[HSE] Al3InSe4 (Pm-3m): enthalpy of formation = -0.41 eV atom⁻¹
[r²SCAN] MgLaPdSi2 (I-4m2, tetragonal): enthalpy of formation = -0.80 eV atom⁻¹
[HSE] ZnSc2Au (Fm-3m): enthalpy of formation = -0.64 eV atom⁻¹
[r²SCAN] Cs2TaOCl5 (I4mm): enthalpy of formation = -2.19 eV atom⁻¹